Computed values

HSE06 predicts that a (010)-oriented surface of orthorhombic AgCu6 (Immm, no. 71) (8.7 Å thick) has a DOS within ~0.2 eV of E_F of 0.239 states/eV per atom. PBEsol gives a film with its surfaces parallel to the (100) planes of CaSn4Se6 (thickness ≈ 9 Å, indices referred to the ordered cell) a DOS within ~0.2 eV of E_F of 0.426 states/eV per atom. r2SCAN gives a (100)-oriented surface of tetragonal Ir8Co (I4/mmm, no. 139) (12.1 Å thick) a DOS within ~0.2 eV of E_F of 1.144 states/eV per atom, an electron spin polarization in an energy window around E_F of -0.28 % and a largest single-site spin moment (m_max) of 2.025 Bohr magnetons. WC predicts that a (101)-oriented surface of tetragonal Ti3Ru2Cu (P4/mmm, no. 123) (8.7 Å thick) has a DOS within ~0.2 eV of E_F of 0.970 states/eV per atom. PBEsol gives the (110) surface of ScNi5Al4 (P4/mmm) (6.1 Å film) a DOS within ~0.2 eV of E_F of 0.596 states/eV per atom. HSE06 predicts that a (10-10)-oriented surface of hexagonal YCuPb (P63mc, no. 186) (3.9 Å thick) has a DOS within ~0.2 eV of E_F of 0.439 states/eV per atom. LDA predicts that the (101) surface of TiNi4Al5 (P4/mmm) (11.2 Å film) has a DOS within ~0.2 eV of E_F of 0.647 states/eV per atom. PBEsol predicts that a (001)-oriented surface of tetragonal HfTiGe (I4/mmm, no. 139) (14.7 Å thick) has a DOS within ~0.2 eV of E_F of 0.910 states/eV per atom. HISS gives a film with its surfaces parallel to the (10-10) planes of Hf3RhPd2Al3 (thickness ≈ 12 Å, indices referred to the ordered cell) a DOS within ~0.2 eV of E_F of 0.498 states/eV per atom. r2SCAN predicts that a (110)-oriented surface of tetragonal ScPd5Zn4 (P4/mmm, no. 123) (4.5 Å thick) has a DOS within ~0.2 eV of E_F of 0.460 states/eV per atom. HSE06 predicts that the (11-20) surface of BaSrIrGa (R3m) (6.5 Å film) has a DOS within ~0.2 eV of E_F of 0.648 states/eV per atom. r2SCAN gives a (110)-oriented surface of monoclinic SrWGaO5 (C2/c, no. 15) (10.3 Å thick) a DOS within ~0.2 eV of E_F of 0.266 states/eV per atom. HSE12s predicts that a (001)-oriented surface of orthorhombic TiPdP (Pnma, no. 62) (10.9 Å thick) has a DOS within ~0.2 eV of E_F of 0.537 states/eV per atom. vdW-DF3-opt2 predicts that a (110)-oriented surface of tetragonal Y5PtAu4 (P4/mmm, no. 123) (7.5 Å thick) has a DOS within ~0.2 eV of E_F of 0.876 states/eV per atom. GAM gives trigonal Pd2AuAgSn4 (P-3m1, no. 164) a DOS within ~0.2 eV of E_F of 0.365 states/eV per atom. PBEsol predicts that the (100) surface of Sc2PdSi2 (P4/mbm) (9.5 Å film) has a DOS within ~0.2 eV of E_F of 0.675 states/eV per atom.